Computed values

Calculations on Se_O in monoclinic HfO2 (space group P21/c, #14) (defect charge -1, S = 1/2, O position (3 × Hf, d_avg = 2.08 Å), ~C1 point symmetry) with hybrid DFT (HSE06) yield a combined contribution of all hafnium atoms to the net spin magnetisation of 0.67 electrons, a combined contribution of all oxygen atoms to the net spin magnetisation of 0.32 electrons and a combined contribution of all selenium atoms to the net spin magnetisation of 0.01 electrons.